First-principles data

Within PET-MAD-S 1.6 (machine-learned potential), Sn_{In} in Zr2InC in R-3m, no. 166 (1 in every 7 substituted) is found to have a substitution energy E_sub of -0.23 eV.

Within r2SCAN+SOC, Sn_{Ga} (5-fold site) in La2ZnGa3Al4 in P-4m2, no. 115 (1 in every 12 substituted) is found to have a mean density of states in a window of roughly ±0.4 eV centred on E_F of 0.361 states/eV per atom.

Within AM05, Mg_{Nb} in cubic Laves phase NbCo2 (1 in every 8 substituted) is found to have a mean density of states in a window of roughly ±0.4 eV centred on E_F of 1.591 states/eV per atom, a spin polarisation in the vicinity of the Fermi level of -13.49 %, a total magnetic moment per cell of 7.434 Bohr magnetons and a largest local magnetic moment (spin contribution) of 0.536 Bohr magnetons.

Within B1WC, BaTiO3 in C2221 is found to have a calculated largest energy gap near the Fermi level of 3.446 eV and a calculated occupied-unoccupied gap of 3.446 eV. As measured, BaTiO3 (tetragonal perovskite) has a band gap of 3.2 eV (approximate value).

Within TM, Hf2ZrIrAu2Al3 in Amm2 (remark: doubtful: it includes the strain energy of another functional's geometry) is found to have a ΔE_f of -0.71 eV/atom.

Within PET-MAD-S 1.6+D3(BJ) (machine-learned potential), the (1 0 0) face of FrCdP in P4/nmm, no. 129 (11.2 Å thin film) is found to have a surface formation energy of 0.49 J m-2.

Ag_{Ta} in wolframite-type GaTaO4 (1 in every 8 substituted) was studied in DFT-r2SCAN, where its unit cell dimension a equals 4.586 angstrom, its cell parameter along the b axis equals 5.565 angstrom, its lattice constant c equals 4.976 angstrom, its average nearest-neighbor distance at the 6-coordinate dopant site equals 2.019 angstrom and its change in average atomic volume equals -0.158 %.

Within DFT-PBEsol, the (11-20) surface of BaIrGaO6 in P312 (5.2 Å film) is found to have an E_vac − E_VBM of 5.98 eV.

Within DFT-PBEsol, Ca2AgAuAs2 in P-6m2 (remark: without LO-TO splitting) is found to have a highest Γ-point phonon frequency of 230 cm⁻¹.

The (0 1 0) face of Zr2Ru3PdSi3 in Amm2, no. 38 (5.4 Å thin film) was studied in r2SCAN+D3(BJ), where its mean density of states in a window of roughly ±0.2 eV centred on E_F equals 0.730 states/eV per atom.

Cu_{Pd} in PdNi4AlP in P4/mmm, no. 123 (1 in every 4 substituted) was studied in r2SCAN+SOC, where its mean density of states in a window of roughly ±0.4 eV centred on E_F equals 0.317 states/eV per atom.

Sc_{Ti} (site 1 of 2) in NbTi2Si3C6 in P3m1, no. 156 (1 in every 6 substituted) was studied in BEEF-vdW, where its mean density of states in a window of roughly ±0.4 eV centred on E_F equals 0.194 states/eV per atom.